Computed values

Si vacancy near the interface of coherently strained Si0.75Ge0.25 on a Si(001) substrate, 2.0 Å into the Si from interface 1, Si coordination 4 by HSE (remark: one site in one model) -> total spin magnetic moment (q = 0) 0.00 μB, shortest Si–Si internuclear distance across the vacancy with defect charge q = 0 2.87 Å
gas-phase dissociative electron attachment e⁻ + Si(CH2tBu)F3 → Si(CH2tBu)F2 + F⁻ by r2SCAN-D4//ωB97X-D3(BJ) (remark: not checked against measurements) -> 0 K thermochemical limit for the reaction 3.58 eV
diamond cubic Si in Fd-3m, Co_i–Ge_Si, charge +1, spin 1, about C2v symmetry, nucleus: Co with 9 Si at 2.42 to 2.75 Å and 1 Ge at 2.77 Å, part of the defect and with the most spin by HSE -> Voronoi spin population of the atom 1.812 electrons, integrated s spin density inside the atomic PAW sphere 0.009 electrons, N_p↑ − N_p↓ in the atom's PAW sphere 0.009 electrons, d contribution to the site's PAW-sphere spin magnetisation 1.799 electrons
HfO2 in Pca21, N on O's site next to a vacancy of O, in the lowest form on its migration path by r²SCAN (remark: a rival form or path lies close; not checked against measurements) -> lowest of the three principal elastic dipole components, charge -1, Fermi level pinned to the VBM (positive = lattice dilation) -1.1 eV, intermediate principal value of the elastic dipole tensor (positive = expansive) for charge state -1, Fermi level at the VBM -0.5 eV, largest principal value of the elastic dipole tensor in charge state -1 with the Fermi level at the VBM (positive for lattice expansion) 4.2 eV
melt-quenched amorphous InGaZnO4 (quench rate 270 K/ps), O atom (neighbours Ga at 1.85 Å (which has 4 O), Ga at 1.96 Å (4 O), Zn at 2.00 Å (4 O); 2.29 Å from the defect) at an O vacancy (charge +2; the missing O was bonded to 1 In, 1 Ga and 1 Zn; nearest metals In at 1.9 Å, Zn at 2.0 Å, Ga at 2.5 Å, Ga at 3.1 Å and Ga at 3.3 Å) by LAK with a full core hole on r2SCAN geometries (remark: such values missed their lab check; a learned potential made the glass) -> ΔE_onset (O K-edge XAS, relative to the same atom without the defect) 0.02 eV, defect-induced shift of the same atom's O K-edge absorption centroid -0.08 eV
β-Si3N4(0001) with 6.0 F and 6.0 NH per nm², C atom (in CH3; bonded to 3 H, and to Si of the surface) of reacted AlMe3 (split into C2H6AlF (with F from the slab, with no bond to the surface) and CH3 (on Si)), coverage 0.67 per nm² by r2SCAN+rVV10 (remark: other products may be lower) -> interatomic distance between bonded C and H atoms 1.09 Å, adsorbate–surface C–Si bond length 1.87 Å, vertical position with respect to the top non-H surface atom prior to adsorption 0.4 Å
SiO2 (amorphous, surface OH: 4.1 nm⁻²), band of the antisymmetric C-H stretch of CH3 bonded to C (4 modes per cell) at the reacting site after the step O-H* + O-Hf(NEtMe)3* → (O)2Hf(NEtMe)2* + HNEtMe (earlier: Hf(NEtMe)4 binds at O-H and loses NEtMe as HNEtMe), cell covering 1.5 square nanometres by r2SCAN+rVV10 (remark: such values missed their lab check in r2SCAN+rVV10; one small patch, and a learned potential made the glass; the product may have lower forms) -> intensity-weighted band center in the harmonic approximation 3099 cm⁻¹, fundamental frequency in the Morse oscillator model 2971 cm⁻¹, harmonic frequency with H replaced by D 2295 cm⁻¹
amorphous indium gallium zinc oxide with an atomic ratio of In:Ga:Zn = 4:2:3, O atom (bonded to 1 In, 1 Ga and 2 Zn; 3.08 Å from the defect) at an O vacancy (charge +2; the missing O was bonded to 2 In, 1 Ga and 1 Zn; nearest metals Ga at 2.0 Å, In at 2.1 Å, In at 2.5 Å, Zn at 2.6 Å and Zn at 3.2 Å) by r²SCAN (remark: such values missed their lab check; a learned potential made the glass) -> ¹⁷O C_Q 3.13 MHz, EFG tensor asymmetry 0.22
gas-phase reaction Al(CH2CHCH2)(N(CH3)2)2 → Al(CH2CHCH)(N(CH3)2) + HN(CH3)2 by PBE0-D3(BJ) (remark: the same calculation in ωB97M-V missed its lab check on main-group barriers; the saddle lies below the separated products) -> activation enthalpy at 298 K (one step) 140.0 kJ mol⁻¹, activation entropy of an individual reaction step at 298 K and 1 bar -19 J/(mol K)
H2S/m-ZrO2(001) (clean surface), adsorbed without dissociation, 0.93/nm² by HSE06-D3//r2SCAN+rVV10 (remark: not checked against measurements; the surface is metastable, as it has a lower form; at best metastable, as a reacted form is lower in r2SCAN+rVV10) -> adsorption energy, defined as E(adsorbate/surface) − E(surface) − E(free adsorbate) -1.04 eV
amorphous indium zinc oxide with an atomic In:Zn ratio of 1:3, O atom (bonded to 1 In and 2 Zn; 2.68 Å from the defect) at an O vacancy holding one H (charge -1; as H on metal; the missing O was bonded to 2 In and 2 Zn; nearest metals Zn at 1.8 Å, In at 2.0 Å, In at 2.3 Å, Zn at 2.4 Å and Zn at 3.3 Å) by HSE06 on r2SCAN geometries (remark: such values missed their lab check; a learned potential made the glass; it may ionize in a larger cell; metals trap two of the electrons, and in HSE06 such forms are almost never as stable as charge +1) -> ¹⁷O C_Q 4.54 MHz
Mg-doped tetragonal (P42/nmc) Hf0.5Zr0.5O2 with Mg on 3.12% of cation sites and compensating vacancies on 1.56% of O sites, polar-phase (001) in-plane lattice, ε_∥ = -1%, this phase in its lowest-energy epitaxial orientation, single quasirandom Zr16Hf15MgO63 supercell by DFT-LDA (remark: not checked against measurements) -> ⟨ε_∞⟩ 5.32
CCH(O)CH2CH2CCHCH2CH ring adsorbed on Ru(0001) by rev-vdW-DF2 -> net charge of the adsorbed species by Bader analysis -1.15 e, adsorption-induced work function change at a coverage of one adsorbate per 1.02 nm² -0.79 eV, highest harmonic vibrational frequency of the adsorbate 2995 cm⁻¹
α-PbO2-type TiO2 with 1 Sc for Ti and 1 Ta for Ti in 8 formula units, lowest arrangement found, stress-free by r2SCAN+rVV10 (remark: this method missed its lab check; these methods wrongly put other TiO2 phases below rutile; the α-PbO2-type cell's phonons weren't tested) -> E − E_rutile -33.6 meV per formula unit
bare TiN(100) vs. amorphous SiO2 (4.1 OH nm⁻²), initial uptake of HfCl4 after the inhibitor butanal (100 Pa; a full layer wherever it stays), precursor supplied at 10 Pa by transition-state theory on r2SCAN+rVV10 (no better than guessing on published processes) (remark: this method missed its lab check on sticking probabilities; first steps on ideal surfaces, not a film's selectivity; one patch of a glass that a learned potential made; the limits are for a further step that takes 1 s or no time; the slab has a lower form; this approach missed its lab check on selectivity; uptake on TiN(100) may be too high) -> lower limit of log10 of the uptake rate on TiN(100) over that on SiO2 at 150 °C -3.9, lower limit of log10 of the uptake rate on TiN(100) over that on SiO2 at 250 °C -6.4, lower limit of log10 of the uptake rate on TiN(100) over that on SiO2 at 350 °C -8.0, upper limit of log10 of the uptake rate on TiN(100) over that on SiO2 at 150 °C -1.9, upper limit of log10 of the uptake rate on TiN(100) over that on SiO2 at 250 °C -2.5, upper limit of log10 of the uptake rate on TiN(100) over that on SiO2 at 350 °C -2.8
substitutional Nb at the Sc site 0.2 Å below the Al/Sc-terminated Al3Sc(111) surface by rev-vdW-DF2 (remark: run without spin, though it may be magnetic) -> h_Nb above the clean-surface top atomic plane -0.47 Å, Nb displacement from the ideal lattice site 0.23 Å, minimum Nb–Al interatomic distance 2.69 Å, Bader charge on Nb -0.39 e, largest shift in a host atom's position 0.06 Å
dissociation of gaseous FeCl(CO) into FeCl and CO by PBE0-D3(BJ)//ωB97X-D3(BJ) (remark: not checked against measurements; a ground state's spin is unsure) -> BDE(0 K) 1.69 eV
CH3CH2OH* on Ir(111) by r2SCAN+rVV10//rev-vdW-DF2 (remark: the same calculation in rev-vdW-DF2 missed its lab check on binding energies) -> harmonic Gibbs free energy of adsorption at 10 Pa and 200 °C 0.23 eV, harmonic Gibbs free energy of adsorption at 10 Pa and 300 °C 0.48 eV, harmonic Gibbs free energy of adsorption at 10 Pa and 400 °C 0.72 eV
Al in place of Hf paired with a vacancy of O at the 180° domain wall on (010) in polar orthorhombic (Pca21) HfO2, with the tetragonal pattern reversed and the polar layers in register, which is locally Pbca, charge +1, defect at (0, 0, 0) and (-0.25, -0.25, 0.25) of the non-polar parent's cell, 3-fold O site, one defect per 53 Å² of wall, wall moving with oxygen crossing the cation plane by LDA on r2SCAN+rVV10 geometries (remark: not checked against measurements; the wall slides freely from some places; a lower path may be missing; uncorrected for its images' field, which can attract the wall) -> maximum cumulative energy rise as the domain wall passes the defect, easier direction 1.013 eV, E_a for domain-wall motion past the defect (overall, hard direction) 1.075 eV
the second intermediate in the aqueous cleavage of the Si-O bond of SiF3-OSi(OH)2F (a cluster model of SiO2) by water (helped by H3PO4), 3 further explicit waters, etchant at 1 mol/L, associative path; at this point: adduct by B3LYP-D4/C-PCM -> Si–O distance to the leaving group 1.651 Å
the aqueous cleavage of the Si-N bond of Si(NH2)2F-NHSiH3 (a cluster model of silicon nitride) by HF, 3 further explicit waters, etchant at 1 mol/L, an alternative to the lowest path found, associative path by PBE0-D3(BJ)/SMD//B3LYP-D4 (remark: this method missed its lab check; ωB97M-V's Si-N barriers are far below those from measured etch rates) -> Gibbs free energy of activation ΔG‡ at 25 °C for the greatest climb from the reactants or any previously reached minimum 70.2 kJ mol⁻¹
GaAs:S (F-43m, N_S = 8.1×10²⁰ cm⁻³, 3.7% of As sites), regularly spaced neutral dopants, constrained to the pristine r2SCAN cell, no SO coupling by LAK on r2SCAN geometries (remark: not checked against measurements) -> shift of the lowest split CBM level upon doping -0.273 eV, unfolding weight of the lowest-energy CBM sublevel 66 %, doping-induced energy shift of the second level from the bottom of the split CB edge manifold 0.201 eV, unfolded spectral weight of the second-lowest component of the split conduction band minimum 33 %
loss of one I atom from adsorbed AlClI3 to the Al/Ir-terminated IrAl(110) surface, leaving AlClI2* and I* by r2SCAN+rVV10//rev-vdW-DF2 (remark: the same calculation in rev-vdW-DF2 missed its lab check; a bond is so stretched that an adsorbate may be little more than its pieces; the saddle has no imaginary mode on a rigid slab; further bonds break past the saddle) -> transition-state energy relative to the adsorbed reactant 0.04 eV
AlN (wurtzite), Gd content 16.7% of cation sites, (0001) growth plane, 0% biaxial strain, disorder represented by a single quasi-random Al40Gd8N48 supercell by GGA-PBEsol (remark: not checked against measurements) -> cell length a 3.234 Å, lattice constant c 5.103 Å